First-principles data

- cubic ZnTe (110)/cubic Mg2Sn (111) interface: r²SCAN+rVV10 work of separation 0.46 J/m², shortest distance across 2.74 Å, interface dipole 1.09 eV
- interface between CoSi2 and Si (110), with interfacial Mo: r2SCAN meta-GGA interface energy 1.00 J/m²
- interface between YRh and AlGaN2 (10-10): r2SCAN meta-GGA interface energy 0.32 J/m²
- hexagonal NbSe2 (0001)/D019 Ti3Al (0001) interface: r²SCAN+rVV10 work of separation 2.85 J/m², shortest distance across 2.47 Å, contact potential 1.31 eV
- a-Nb2Ti2O9/GaN stack: r²SCAN with hybrid band edges (remark: a learned potential made the glass; this method failed a lab check: barrier for electrons) electron barrier 0.596 eV
- tetragonal Ga2AsP (001) [zincblende (100)] covered by tetragonal ZnSiAs2 (100), coincidence cell 4: r²SCAN+rVV10 with HSE06 band edges (remark: not checked against measurements) valence offset (film less substrate) 0.05 eV, conduction offset (film less substrate) -0.01 eV
- In0.8125Al0.1875As0.625P0.375–InAs heterointerface, pseudomorphic on InP(001): HSE06 + spin-orbit coupling electron barrier from the first layer into the second -0.449 eV, hole barrier from the first layer into the second -0.341 eV, computed first layer's gap 1.108 eV, computed second layer's gap 0.319 eV
- monoclinic MgV2O6 (001) covered by rhombohedral NaInSe2 (11-20): r²SCAN+rVV10 with HSE06 band edges valence offset (film less substrate) 1.98 eV, conduction offset (film less substrate) -0.22 eV